Relaxed structures from a DFT study of randomly placed Cl atoms on Al sites in Al3Sc (Pm-3m); 5.8 per 100 lattice sites, or 8% of the Al sites

They can include metastable forms, forms that only their symmetry keeps from distorting, and reference structures, such as a clean host or a free molecule. Many lattices were held, and may come from another functional. Learned potentials proposed many of the starting structures, and made any amorphous part.

A periodic cell (144 Al, 12 Cl and 52 Sc atoms), relaxed in PBEsol with the lattice free:
208
Lattice="0.0034 8.2 -12.3048 -0.009 12.3559 8.2405 16.4498 -0.0063 -0.0087" pbc="T T T"
Sc 12.333 8.199 -12.249
Al 8.331 10.268 -10.362
Al 6.185 8.049 -10.309
Al 0.007 10.21 -10.268
Al 4.051 10.235 -10.309
Al 2.083 8.118 -10.228
Al 10.273 8.207 -10.231
Al 14.372 8.228 -10.217
Al 12.346 10.257 -10.242
Al 14.503 6.133 -8.28
Sc 0.043 12.229 -8.277
Al 10.194 6.171 -8.199
Sc 0.03 8.191 -8.176
Sc 4.181 8.248 -8.179
Sc 8.181 8.286 -8.185
Al 2.115 10.227 -8.225
Al 14.406 10.215 -8.227
Al 10.279 10.256 -8.177
Sc 8.197 12.241 -8.203
Sc 4.188 12.25 -8.211
Sc 12.364 12.277 -8.196
Al 2.103 14.299 -8.202
Al 10.294 14.349 -8.194
Al 14.428 14.275 -8.245
Al 2.114 6.185 -8.088
Al 6.189 6.199 -8.144
Sc 12.321 8.171 -8.129
Cl 6.189 10.18 -8.101
Al 6.202 14.272 -8.123
Cl 12.708 6.029 -6.323
Al 0.111 14.208 -6.316
Al 12.256 14.369 -6.287
Al 0.068 10.248 -6.152
Al 14.443 12.151 -6.248
Al 2.084 12.28 -6.198
Al 2.071 4.141 -6.137
Al 10.194 4.073 -6.086
Al 16.42 6.149 -6.125
Al 4.115 6.19 -6.097
Al 8.22 6.171 -6.089
Al 2.075 8.198 -6.13
Al 10.252 8.208 -6.104
Al 14.483 8.324 -6.126
Al 12.325 10.23 -6.12
Al 4.051 10.264 -6.061
Al 10.315 12.328 -6.129
Al 4.12 14.345 -6.107
Al 8.29 14.366 -6.119
Al 2.01 16.397 -6.064
Al 6.179 16.404 -6.139
Al 10.36 16.418 -6.109
Al 6.164 4.16 -6.035
Al 6.174 8.15 -6.037
Al 8.339 10.279 -6.03
Al 6.204 12.399 -6.038
Cl 14.068 14.633 -4.645
Al 1.928 14.292 -4.261
Sc 16.091 16.252 -4.327
Sc 12.376 4.13 -4.109
Al 6.134 6.227 -4.109
Al 10.276 6.176 -4.094
Al 2.058 6.252 -4.144
Sc 8.227 8.227 -4.052
Sc 12.373 8.23 -4.078
Sc 16.438 8.234 -4.094
Sc 4.12 8.282 -4.056
Al 2.044 10.276 -4.085
Al 6.196 10.302 -4.085
Al 14.413 10.307 -4.066
Sc 4.112 12.324 -4.096
Sc 16.441 12.311 -4.108
Sc 8.282 12.355 -4.069
Sc 12.413 12.367 -4.09
Al 10.335 14.391 -4.062
Sc 8.254 16.434 -4.064
Al 6.155 18.423 -4.063
Al 2.087 18.523 -4.136
Sc -0.005 20.52 -4.053
Sc 4.135 20.5 -4.063
Sc 0.074 4.099 -4.038
Sc 4.016 4.093 -4.028
Al 14.492 6.167 -3.996
Al 10.325 10.29 -4.046
Al 6.2 14.383 -4.049
Sc 4.097 16.348 -3.985
Sc 12.328 16.44 -3.998
Al 10.246 18.513 -4.003
Sc 8.168 4.093 -3.928
Al 14.339 18.524 -3.914
Cl 7.713 1.912 -2.385
Cl 1.272 16.652 -2.261
Al 4.293 1.875 -2.071
Cl 2.013 3.714 -2.134
Al 12.353 6.182 -2.065
Al 4.004 6.302 -2.054
Al 1.978 12.285 -2.068
Al 16.259 14.317 -2.053
Al 16.348 1.916 -2.043
Al 12.39 2.075 -2.004
Al 10.358 4.127 -2.022
Al 14.454 4.086 -2.035
Al 0.014 6.238 -2.016
Al 8.434 6.302 -2.009
Al 6.192 8.238 -2.013
Al 14.421 8.225 -2.02
Al 2.056 8.282 -2.04
Al 10.345 8.262 -2.035
Al -0.002 10.289 -2.031
Al 8.204 10.313 -2.049
Al 12.365 10.303 -2.025
Al 4.132 10.359 -2.037
Al 14.389 12.32 -2.004
Al 6.209 12.385 -2.039
Al 10.32 12.356 -2.025
Al 8.269 14.405 -2
Al 6.23 16.496 -1.977
Al 10.265 16.452 -1.964
Al 4.13 18.492 -1.973
Al 8.234 18.499 -1.99
Al 16.357 18.597 -2.016
Al 12.302 14.411 -1.947
Al 14.343 16.458 -1.938
Al 12.295 18.506 -1.927
Cl 6.424 4.449 -1.801
Cl 3.553 14.77 -1.758
Sc 4.083 4.079 -0.123
Al 10.17 10.305 -0.112
Sc 8.207 0.005 -0.011
Al 14.407 2.041 0.01
Al 10.318 2.071 -0.014
Sc 0.071 4.073 -0.046
Sc 8.279 4.118 -0.011
Sc 12.386 4.128 0.004
Al 14.444 6.144 -0.018
Al 2.077 6.21 0.02
Al 6.184 6.173 -0.004
Al 10.339 6.179 0.039
Sc 0.053 8.232 0.025
Sc 4.155 8.28 0.014
Sc 8.229 8.256 0.045
Sc 12.37 8.257 0.038
Al 2.095 10.299 -0.006
Al 14.486 10.288 -0.03
Al 6.181 10.389 -0.038
Sc 0.005 12.347 0.034
Sc 4.126 12.424 -0.045
Sc 8.248 12.369 0.048
Al 10.273 14.419 0.048
Al 14.372 14.431 0.012
Al 2.062 1.91 0.094
Sc 12.334 12.335 0.054
Al 6.231 14.426 0.116
Sc -0.004 16.451 0.094
Sc 4.157 16.474 0.089
Sc 8.203 16.478 0.093
Sc 12.299 16.474 0.13
Al 6.109 1.983 0.227
Al 1.947 14.376 0.2
Cl 11.938 10.271 1.676
Cl 6.135 7.908 1.762
Al 2.08 4.068 1.997
Al 14.421 4.106 2.024
Al 6.174 4.187 1.956
Al 0.061 6.105 2.021
Al 14.511 8.042 1.995
Al 0.135 10.233 2.014
Al 14.411 12.522 1.974
Al 4.086 14.399 2.043
Al 10.327 4.114 2.068
Al 4.009 6.049 2.067
Al 8.363 6.071 2.108
Al 12.342 6.191 2.072
Al 10.186 8.132 2.11
Al 2.136 8.207 2.062
Al 4.089 10.327 2.053
Al 8.287 10.338 2.089
Al 2.063 12.278 2.058
Al 6.175 12.313 2.076
Al 10.191 12.48 2.136
Al 12.311 14.39 2.141
Al 16.431 14.362 2.14
Al 14.498 16.31 2.14
Al 8.2 14.441 2.159
Cl 14.15 10.718 3.546
Al 2.053 14.251 4.001
Al 6.017 14.36 3.962
Sc 0.043 8.148 4.123
Sc 4.106 8.186 4.139
Sc 12.47 8.302 4.121
Al 2.023 10.243 4.145
Al 6.175 10.262 4.108
Sc 4.092 12.289 4.105
Sc 16.402 12.277 4.145
Sc 8.261 8.228 4.157
Al 10.252 10.287 4.216
Sc 8.226 12.349 4.18
Sc 12.316 12.381 4.218
Al 14.393 14.38 4.191
Al 10.315 14.453 4.183
Cl 14.596 8.774 5.723
Al 4.053 10.204 6.19
Al 8.244 10.305 6.216
Al 0.123 10.359 6.228
Al 6.059 12.087 6.18
Al 2.081 12.375 6.177
Al 12.179 10.36 6.298
Al 14.354 12.346 6.276
Al 10.285 12.37 6.253

A periodic cell (144 Al, 12 Cl and 52 Sc atoms), relaxed in PBEsol with the lattice free:
208
Lattice="-12.3212 -8.2411 -4.1075 -8.2017 4.1048 12.3168 -4.1 12.3557 -8.2243" pbc="T T T"
Al -14.395 4.125 -10.293
Al -12.336 6.17 -10.266
Al -10.276 8.202 -10.255
Al -14.418 6.09 -8.329
Al -14.373 -1.96 -8.196
Al -14.424 2.066 -8.209
Sc -16.495 4.061 -8.214
Sc -12.349 4.114 -8.197
Al -10.269 6.175 -8.198
Sc -12.409 8.204 -8.153
Sc -8.213 8.229 -8.229
Al -6.167 10.283 -8.207
Cl -10.247 0.501 -6.58
Cl -14.503 8.429 -6.467
Al -6.167 8.167 -6.26
Al -4.009 10.312 -6.261
Al -6.19 12.414 -6.26
Al -12.432 -2.139 -6.214
Al -14.402 4.118 -6.154
Al -16.491 6.076 -6.183
Al -8.217 6.169 -6.162
Al -8.304 10.296 -6.241
Al -14.32 -0.007 -6.134
Al -16.336 2.036 -6.063
Al -12.464 2.125 -6.115
Al -8.057 2.127 -6.052
Al -10.247 4.082 -6.148
Al -18.512 4.16 -6.089
Al -12.274 6.108 -6.147
Al -10.277 8.172 -6.139
Cl -9.913 -1.495 -4.496
Al -5.961 2.187 -4.21
Sc -4.032 4.204 -4.169
Sc -16.376 8.192 -4.203
Sc -12.385 -4.166 -4.134
Al -14.322 -2.064 -4.079
Sc -12.263 -0.055 -4.085
Sc -16.4 -0.014 -4.087
Al -18.479 2.038 -4.1
Al -14.383 2.041 -4.059
Sc -16.441 4.093 -4.114
Sc -12.326 4.084 -4.106
Sc -8.175 4.114 -4.057
Al -14.35 6.097 -4.112
Al -10.241 6.141 -4.101
Al -18.498 6.162 -4.146
Al -6.135 6.241 -4.122
Sc -12.252 8.198 -4.096
Sc -8.169 8.241 -4.106
Sc -4.133 8.312 -4.112
Al -10.184 10.273 -4.067
Cl -6.097 10.282 -4.101
Sc -8.201 12.317 -4.115
Al -10.299 2.128 -4.046
Sc -8.012 0.137 -3.787
Al -20.591 6.191 -2.162
Al -16.378 6.183 -2.154
Al -18.446 8.171 -2.178
Al -10.322 -4.157 -2.051
Al -14.38 -4.144 -2.057
Al -8.29 -2.238 -2.076
Cl -7.75 2.125 -2.053
Al -4.113 2.135 -2.06
Al -18.476 4.067 -2.13
Al -14.393 4.104 -2.055
Al -2.071 4.102 -2.098
Al -6.008 4.321 -2.076
Al -12.276 6.133 -2.064
Al -8.207 6.152 -2.053
Al -4.039 6.234 -2.059
Al -14.252 8.11 -2.135
Al -10.285 12.352 -2.067
Al -12.4 -6.204 -2.048
Al -16.419 -2.055 -2.041
Al -12.318 -2.102 -2.048
Al -18.474 0.011 -2.042
Al -14.375 -0.004 -2.041
Al -10.319 0.163 -2.047
Al -16.433 2.056 -2.042
Al -12.402 2.057 -2.036
Al -10.327 4.142 -2.04
Al -6.141 8.147 -1.971
Al -10.224 8.174 -2.029
Al -12.183 10.175 -2.03
Al -8.273 10.262 -1.97
Cl -6.15 -0.36 -1.925
Cl -16.086 10.038 -1.54
Sc -8.084 0.15 -0.202
Sc -4.158 -0.02 -0.072
Sc -8.181 4.105 -0.066
Sc -20.491 8.248 -0.07
Al -14.402 -6.24 -0.001
Sc -12.349 -4.183 0.048
Sc -16.394 -4.116 0.018
Al -14.344 -2.081 -0.042
Sc -16.439 -0.014 0.01
Sc -12.342 -0.013 0.011
Al -2.085 2.041 -0.043
Al -18.481 2.09 -0.008
Al -14.404 2.063 0.004
Al -10.322 2.102 -0.008
Sc -12.371 4.135 -0.001
Sc -20.462 4.199 -0.016
Sc -16.465 4.176 0.005
Sc -4.074 4.171 -0.008
Al -22.549 6.186 -0.025
Al -14.399 6.157 -0.008
Al -10.256 6.157 0.018
Al -6.134 6.193 0.032
Sc -16.504 8.092 0.031
Sc -12.312 8.194 0.007
Sc -8.191 8.207 0.02
Al -10.245 10.256 0.025
Sc -12.286 12.306 -0.015
Sc -8.241 12.337 -0.016
Al -10.279 14.398 -0.038
Al -6.231 -2.218 0.056
Cl -18.565 6.255 0.138
Al -18.458 10.218 0.143
Al -5.995 2.178 0.177
Al -14.241 10.213 0.182
Cl -10.062 -1.384 0.283
Al -18.524 0.015 2.026
Al -6.126 0.036 2.001
Al -20.535 2.119 2.028
Al -16.427 2.051 2.048
Al -12.339 2.087 2.013
Al -8.195 2.089 1.975
Al -22.569 4.125 2.035
Al -10.259 4.107 2.002
Al -8.181 6.168 2.042
Al -14.344 12.307 1.991
Al -10.249 12.348 2.048
Al -12.357 14.368 2.006
Al -14.38 -4.17 2.065
Al -16.417 -2.067 2.09
Al -12.583 -1.985 2.148
Al -14.427 0.034 2.055
Al -10.241 0.216 2.106
Al -4.05 2.072 2.067
Al -18.47 4.004 2.144
Al -14.381 4.093 2.055
Al -6.125 4.169 2.067
Al -20.664 6.188 2.145
Al -12.345 6.163 2.056
Al -14.359 8.201 2.072
Al -10.244 8.226 2.079
Al -16.41 10.255 2.07
Al -12.251 10.265 2.087
Al -8.198 10.301 2.064
Al -7.932 -1.998 2.167
Al -16.305 6.137 2.179
Al -18.486 8.342 2.155
Al -10.19 -2.116 3.78
Al -18.586 -2.086 4.006
Sc -20.622 -0.051 4.013
Sc -12.288 0.045 4.041
Al -18.508 1.97 4.046
Al -10.253 6.072 3.975
Al -18.482 6.286 3.951
Sc -16.45 -4.101 4.116
Al -14.369 -2.056 4.137
Sc -16.487 -0.043 4.118
Sc -8.151 0.039 4.078
Al -14.386 2.044 4.066
Al -6.13 2.074 4.056
Al -10.269 2.168 4.065
Sc -20.514 4.136 4.125
Sc -16.439 4.087 4.142
Sc -12.34 4.105 4.108
Sc -8.198 4.111 4.067
Al -14.338 6.161 4.134
Al -6.15 6.182 4.097
Sc -16.392 8.205 4.144
Sc -12.234 8.23 4.135
Sc -8.24 8.244 4.125
Al -14.343 10.269 4.063
Al -10.227 10.364 4.084
Sc -12.3 12.364 4.071
Cl -10.213 -0.461 5.509
Al -18.618 -4.247 6.127
Al -20.532 -2.105 6.139
Al -18.622 0.021 6.116
Al -14.317 0.013 6.1
Al -16.351 1.952 6.097
Al -12.351 2.042 6.146
Al -8.192 2.075 6.143
Al -6.15 4.071 6.143
Al -12.365 6.055 6.125
Al -8.136 6.059 6.109
Al -14.299 8.289 6.145
Al -12.313 10.383 6.133
Al -4.125 2.043 6.151
Al -14.428 4.049 6.229
Al -10.279 4.13 6.15
Cl -10.333 7.906 6.224
Cl -16.736 -2.185 6.322
Sc -16.41 -0.171 8.14
Al -10.271 1.997 8.111
Sc -12.317 -0.091 8.176
Al -14.415 1.893 8.153
Sc -12.376 4.08 8.243
Sc -8.246 4.087 8.184
Al -18.625 -2.057 8.347
Al -10.288 6.043 8.327
Al -12.169 1.891 10.219
Al -10.309 4.055 10.246
Sc -8.235 4.091 12.292

A periodic cell (144 Al, 12 Cl and 52 Sc atoms), relaxed in PBEsol with the lattice free:
208
Lattice="-4.1041 12.3601 -0.0074 -0.0136 0.0054 -16.3618 -16.4837 -4.1424 -0.0123" pbc="T T T"
Al -10.306 -2.059 -16.36
Sc -16.455 -0.071 -16.37
Al -2.003 2.02 -16.355
Al -14.417 6.203 -16.354
Al -6.173 6.203 -16.354
Sc -20.521 8.215 -16.377
Sc -4.159 -0.026 -16.344
Al -14.457 1.94 -16.26
Al -6.298 2.063 -16.323
Al -2.06 6.074 -16.272
Sc -8.245 8.321 -16.312
Al -6.101 10.318 -16.339
Al -18.468 6.285 -16.234
Al -10.298 0.015 -14.353
Al -2.004 -0.036 -14.354
Al -12.364 2.041 -14.355
Al -4.155 2.011 -14.394
Al -18.495 4.091 -14.356
Al -14.443 4.089 -14.378
Al -10.32 4.123 -14.354
Al -6.192 4.142 -14.355
Al -12.394 6.132 -14.357
Al -12.344 10.284 -14.35
Al -16.472 -2.115 -14.343
Al -12.343 -2.065 -14.348
Al -14.415 -0.044 -14.344
Al -6.3 0.064 -14.342
Al -16.488 1.973 -14.262
Al -8.271 2.075 -14.335
Al -2.069 4.077 -14.336
Al -16.442 6.192 -14.318
Al -8.226 6.204 -14.347
Al -4.144 6.154 -14.349
Al -10.425 8.096 -14.342
Al -14.416 8.209 -14.331
Al -6.086 8.198 -14.336
Al -18.482 8.301 -14.29
Cl -8.602 10.167 -14.274
Al -4.053 10.32 -14.326
Al -10.247 -2.053 -12.374
Sc -4.142 -0.065 -12.382
Al -2.183 2.024 -12.42
Al -2.121 6.123 -12.42
Al -18.488 6.214 -12.356
Sc -16.467 -4.096 -12.251
Sc -12.345 -0.025 -12.304
Sc -8.244 -0.018 -12.305
Al -14.407 1.979 -12.323
Al -6.198 2.036 -12.295
Al -10.283 2.053 -12.313
Sc -16.471 4.082 -12.277
Sc -12.368 4.057 -12.332
Sc -8.241 4.127 -12.314
Sc -4.153 4.076 -12.316
Al -14.406 6.136 -12.325
Al -10.332 6.135 -12.308
Al -6.169 6.187 -12.265
Sc -12.367 8.212 -12.288
Sc -8.252 8.257 -12.342
Sc -4.07 8.273 -12.303
Al -6.1 10.332 -12.346
Sc -16.433 -0.207 -12.193
Sc -16.451 8.3 -12.213
Al -10.414 10.277 -12.177
Cl -14.245 -1.636 -11.598
Al -8.343 6.144 -10.372
Al -3.979 6.195 -10.354
Al -6.173 8.379 -10.404
Cl -16.767 -2.391 -10.256
Al -2.212 -0.127 -10.258
Al -10.221 0.046 -10.287
Al -6.18 0.031 -10.271
Al -12.295 1.996 -10.26
Al -8.248 2.034 -10.277
Al -4.121 2.028 -10.251
Al -6.198 4.017 -10.317
Al -14.33 4.125 -10.25
Al -10.289 4.066 -10.293
Al -2.185 4.09 -10.254
Al -12.32 6.098 -10.274
Al -8.263 10.277 -10.297
Cl -16.893 2.468 -10.159
Al -18.649 4.301 -10.222
Al -16.413 6.138 -10.232
Al -14.273 8.039 -10.233
Al -10.291 8.209 -10.248
Al -12.405 10.265 -10.24
Al -4.182 10.326 -10.23
Al -14.431 0.254 -10.092
Al -18.514 7.914 -10.143
Cl -12.005 -2.324 -9.873
Cl -6.209 6.6 -8.623
Al -10.289 10.371 -8.353
Sc -16.601 -0.017 -8.266
Al -10.238 6.062 -8.318
Sc -12.296 -0.05 -8.204
Sc -8.245 -0.04 -8.21
Sc -4.138 -0.037 -8.187
Sc -0.014 0.004 -8.214
Al -10.262 2.027 -8.23
Al -6.188 1.993 -8.221
Sc -16.478 4.082 -8.166
Sc -12.304 4.074 -8.192
Sc -8.203 4.087 -8.22
Sc -4.24 4.135 -8.157
Al -14.378 6.129 -8.158
Sc -16.446 8.16 -8.178
Sc -12.284 8.186 -8.182
Sc -8.228 8.238 -8.206
Al -6.181 10.303 -8.171
Al -14.433 -2.106 -8.08
Al -10.158 -2.11 -8.09
Al -14.364 2.137 -8.108
Al -2.224 2.065 -8.059
Al -18.537 6.109 -8.084
Al -2.272 6.16 -8.06
Sc -4.188 8.24 -8.138
Cl -6.557 4.697 -6.355
Cl -10.355 8.342 -6.399
Al -16.532 -2.125 -6.195
Al -12.298 -2.146 -6.163
Al -10.305 -0.002 -6.151
Al -8.313 1.996 -6.185
Al -16.653 2.1 -6.178
Al -12.171 2.137 -6.152
Al -10.234 4.101 -6.159
Al -18.521 8.197 -6.168
Al -14.353 8.18 -6.15
Al -8.276 -2.002 -6.104
Al -6.178 -0.069 -6.145
Al -2.069 -0.006 -6.117
Al -4.17 2.065 -6.095
Al -18.556 4.106 -6.073
Al -14.407 4.102 -6.089
Al -2.134 4.113 -6.111
Al -16.427 6.136 -6.124
Al -12.379 6.072 -6.142
Al -8.371 6.28 -6.09
Al -4.127 10.307 -6.122
Al -8.164 10.369 -6.099
Cl -14.356 0.341 -5.974
Al -4.053 6.234 -5.994
Al -6.207 8.322 -6.025
Sc -16.45 -0.06 -4.156
Sc -12.361 -0.027 -4.151
Al -6.303 2.052 -4.243
Al -18.494 6.242 -4.208
Al -14.393 -2.156 -4.073
Al -10.282 -2.071 -4.091
Sc -8.23 -0.017 -4.108
Al -14.411 2.038 -4.115
Al -10.263 2.043 -4.095
Al -1.983 2.034 -4.127
Sc -12.322 4.104 -4.069
Sc -8.211 4.125 -4.127
Al -2.045 6.109 -4.085
Al -14.383 6.204 -4.121
Sc -20.556 8.202 -4.119
Sc -16.421 8.223 -4.117
Sc -12.304 8.225 -4.127
Al -6.163 10.335 -4.071
Sc -4.139 0.049 -4.022
Sc -16.476 4.087 -4.03
Sc -4.092 4.058 -3.972
Al -10.272 6.13 -4.027
Al -6.145 6.275 -3.955
Sc -4.075 8.244 -3.997
Sc -8.199 8.267 -4.013
Al -10.266 10.33 -4.031
Cl -4.472 2.131 -2.22
Cl -14.141 3.647 -2.179
Al -16.427 -2.114 -2.072
Al -12.335 -2.065 -2.076
Al -8.259 -2.067 -2.069
Al -14.394 -0.014 -2.097
Al -10.269 -0.048 -2.064
Al -12.197 1.908 -2.069
Al -8.251 2.066 -2.072
Al -10.296 4.122 -2.051
Al -6.296 4.239 -2.067
Al -12.322 6.231 -2.057
Al -16.329 6.256 -2.051
Al -18.481 8.185 -2.068
Al -10.278 8.231 -2.076
Al -14.383 8.272 -2.06
Al -6.281 -0.063 -2.047
Al -2.017 0.028 -2.021
Al -16.578 1.912 -2.036
Al -1.973 4.063 -2.026
Cl -18.721 4.435 -1.994
Al -4.112 6.083 -1.989
Al -8.245 6.208 -2.014
Al -6.13 8.238 -1.975
Al -8.184 10.348 -1.995
Al -4.218 10.413 -2.033
Al -14.378 -2.089 -0.072
Sc -4.131 4.014 -0.071
Sc -16.499 4.087 -0.062
Sc -12.393 4.084 -0.065
Al -10.393 10.288 -0.102
Sc -12.343 -0.016 -0.03
Sc -8.242 -0.003 -0.014
Al -10.294 2.055 -0.01
Sc -8.244 4.13 -0.015
Al -10.299 6.164 -0.028
Sc -12.341 8.237 -0.029
Sc -4.012 8.235 -0.018
Sc -16.43 8.26 -0.02
